Simulation summary

In4AlPAs4 in Cm, neutral Ar interstitial, 30-atom cell
functional: r2SCAN
maximum host-atom displacement: 0.232 Å

Rb2ZnP2Se6 in P-1, neutral Rb vacancy (7-fold site), 44-atom cell
functional: PBEsol
maximum host-atom displacement: 0.430 Å

KAsSeO6 in P312, neutral K self-interstitial, 27-atom cell
functional: r2SCAN
maximum host-atom displacement: 0.326 Å

RuAgF6 in R-3, neutral Ag self-interstitial, 32-atom cell
functional: r2SCAN
maximum host-atom displacement: 0.581 Å

TiPd5Si in P4/mmm, neutral Pd self-interstitial, 28-atom cell
functional: r2SCAN
maximum host-atom displacement: 0.171 Å

Pb4S3Se in Pmmm, neutral Pb interstitial, 32-atom cell
functional: r2SCAN+rVV10
maximum host-atom displacement: 1.418 Å

PtSeTe in C2/m, neutral H interstitial, 36-atom cell
functional: PBEsol
maximum host-atom displacement: 0.608 Å

Ag2PdO2 in C2/m, neutral O vacancy defect, 35-atom cell
functional: r2SCAN
maximum host-atom displacement: 0.404 Å

BaPtIn3 in P4/nmm, neutral In self-interstitial, 30-atom cell
functional: r2SCAN
maximum host-atom displacement: 2.821 Å

ordered In0.625Ga0.375As in Pm, neutral In self-interstitial, 32-atom cell
functional: r2SCAN
maximum host-atom displacement: 0.175 Å

W2MoVTe8 in Imm2, neutral Te self-interstitial, 24-atom cell
functional: rVV10
maximum host-atom displacement: 1.715 Å

HfTa2Nb3N6 in P-6m2, neutral N self-interstitial, 48-atom cell
functional: r2SCAN
maximum host-atom displacement: 0.656 Å